First-principles data

| formula | system | method | remark | result |
|---|---|---|---|---|
| the aqueous cleavage of the Y-O bond of YF2(H2O)-OY(OH)2(H2O) (a cluster model of Y2O3) by HF | 3 further explicit waters, etchant at 1 mol/L, a path on which the metal first binds the new group | ωB97M-V/C-PCM//B3LYP-D4 | this method missed its lab check; in ωB97M-V/SMD it lies below a neighboring minimum, so is no barrier from that side; includes the metal's uptake of water; the metal may hold too few waters; forms with a further bridge, which can be much lower, were left out | ΔG‡ of TS2 (2 H transfers) measured from the separated reactants at 25 °C -116.3 kJ/mol |
| HF₂⁻-mediated Si–N bond scission in the SiCN model cluster Si(CH₃)₂(NH₂)-NHSiH₃ in water | 3 added explicit waters, c(etchant) = 1 mol/L, along the associative path | PBE0-D3(BJ)/SMD//B3LYP-D4 | this method missed its lab check; in ωB97M-V/SMD it lies below a neighboring minimum, so is no barrier from that side | ΔG‡ of TS2 (2 H transfers) measured from the separated reactants at 25 °C 59.6 kJ/mol; ΔG(TS3, Si–N cleavage + H transfer) vs. separated reactants at 25 °C 56.2 kJ/mol |
| aqueous Si-N scission with HF as the etching species (Si(CH₃)₂(NH₂)-NHSiH₃ cluster for SiCN) | 3 added explicit waters, c(etchant) = 1 mol/L, along the associative path | PBE0-D3(BJ)/SMD//B3LYP-D4 | this method missed its lab check; in ωB97M-V/SMD it lies below a neighboring minimum, so is no barrier from that side | Gibbs energy ΔG of transition state 2 (transfer of hydrogen) relative to the infinitely separated reactants at 25 °C 20.7 kJ/mol |
| Si-O bond breaking by HF(aq) plus H₃O⁺(aq) in SiO₂ modeled as a Si(OSiH₃)₂(OH)-OH cluster | with 3 extra water molecules treated explicitly, 1 mol L⁻¹ preassembled etchant, via an associative pathway | ωB97M-V/C-PCM//B3LYP-D4 | this method missed its lab check; in ωB97M-V/SMD it lies below a neighboring minimum, so is no barrier from that side | Gibbs energy ΔG of transition state 2 (transfer of hydrogen) relative to the infinitely separated reactants at 25 °C 53.2 kJ/mol; ΔG(TS3, H transfer) vs. separated reactants at 25 °C 33.4 kJ/mol; Gibbs free energy of the fourth transition state (H transfer) relative to the separated reactants at 25 °C 32.4 kJ/mol |